Calculated properties

| compound | case | method | remark | result |
|---|---|---|---|---|
| GaAs(110) (clean surface) | surface Ga atom (bonded to H and 3 As; 0.1 Å below the adsorbate-free surface's top heavy atom) beside the adsorbed product of the step H2 → H* + H* (H2 dissociates at a bond to H), surface coverage 0.74 nm⁻² | PBEsol ΔSCF on r²SCAN+rVV10 geometries | its lab check passed, but had no case like this; its calibration, in a metal, may not carry over; the product may have lower forms | EB(Ga 2p3/2) (adsorbate-free surface E_vac = 0, calibrated to one experimental line) 1121.47 eV |
| bare Ge(100), with buckled dimers (p(2×2)) | Ga atom (in C4H10Ga; bonded to 2 C, and to 2 Ge of the surface) of reacted GaEt3 (split into C4H10Ga (on Ge) and C2H5 (on Ge)), coverage 0.78 per nm² | PBEsol ΔSCF on r²SCAN+rVV10 geometries | its lab check passed, but had no case like this; its calibration, in a metal, may not carry over; other products may be lower | EB(Ga 2p3/2) (adsorbate-free surface E_vac = 0, calibrated to one experimental line) 1120.86 eV |
| bare (010)-oriented β-Ga2O3 surface | surface Ga atom (bonded to H and 3 O; 0.1 Å above the adsorbate-free surface's top heavy atom) beside reacted Si2H6 (split into H5Si2 (on O) and H (on Ga)), surface coverage 0.73 nm⁻² | r²SCAN ΔSCF on r²SCAN+rVV10 geometries | its lab check passed, but had no case like this; the surface is metastable, as it has a lower form; its calibration, in a metal, may not carry over; other products may be lower | EB(Ga 2p3/2) (adsorbate-free surface E_vac = 0, calibrated to one experimental line) 1123.25 eV |
| GaN(10-10) (clean surface) | surface Ga atom (bonded to 3 N, and to Cl of the adsorbate; level with the adsorbate-free surface's top heavy atom; one of 2 alike) beside intact adsorbed AlCl3, surface coverage 1.01 nm⁻² | HSE06 ΔSCF on r²SCAN+rVV10 geometries | its lab check passed, but had no case like this; its calibration, in a metal, may not carry over; at best metastable, as a reacted form is lower | EB(Ga 2p3/2) (adsorbate-free surface E_vac = 0, calibrated to one experimental line) 1121.85 eV |
| hydroxylated monoclinic HfO2(-111), with 2.3 terminal OH and 2.3 bridging OH per nm² | Ga atom (in C2H6GaO; bonded to O and C, and to 2 O of the surface) of the adsorbed product of the step O-GaEt2* + H2O → O-GaEt(OH)* + C2H6 (earlier: GaEt3 binds at O-H and loses Et as C2H6), coverage 0.76 per nm² | r²SCAN ΔSCF on r²SCAN+rVV10 geometries | its lab check passed, but had no case like this; its calibration, in a metal, may not carry over; the product may have lower forms | EB(Ga 2p3/2) (adsorbate-free surface E_vac = 0, calibrated to one experimental line) 1122.69 eV |
| amorphous InGaZnO4 with 6.9 OH per nm² | surface Ga atom (bonded to 3 O, and to N of the adsorbate; 1.1 Å below the adsorbate-free surface's top heavy atom) beside intact adsorbed SiH2(NHtBu)2, coverage 0.43 per nm² | PBEsol ΔSCF on r²SCAN+rVV10 geometries | its lab check passed, but had no case like this; one small patch, and a learned potential made the glass; the surface is metastable, as it has a lower form; its calibration, in a metal, may not carry over; a bond of the surface opens | EB(Ga 2p3/2) (adsorbate-free surface E_vac = 0, calibrated to one experimental line) 1122.06 eV |
| adsorbate-free CoSi2(111) cut to expose an intact Si-Co-Si sandwich layer | Ga atom (bonded to 3 Cl, and to Co of the surface) of intact adsorbed GaCl3, surface coverage 0.91 nm⁻² | RPBE ΔSCF on r²SCAN+rVV10 geometries | its lab check passed, but had no case like this; partly dissociated, with a bond stretched by over 18%; its calibration, in a metal, may not carry over; at best metastable, as a reacted form is lower | Ga 2p3/2 BE (vs. EF, one-point calibration to experiment) 1117.35 eV |